{"formula": "monoclinic In6Se5S", "sg": "Cm", "case": "freestanding sheet, 1 layer", "xc": "PBE+D3(BJ)", "remark": "doubtful", "electron affinity [eV]": 4.32}
{"formula": "indium oxide (In2O3)", "case": "(0001)-oriented slab, about 10 Å thick, with Y for the outermost In", "xc": "DFT-LDA", "electron affinity [eV]": 2.33}